Crystal & Symmetry & Theory & Shear modulus G [GPa] & Young's modulus of elasticity [GPa] \\
\hline
ordered Cs$_{0.25}$Rb$_{0.75}$LuHfO$_4$ & C2/m, monoclinic & DFT-r2SCAN & 27 & 69 \\
Ca4Ga7AlO16 & Pm & DFT-r2SCAN & 106 & 269 \\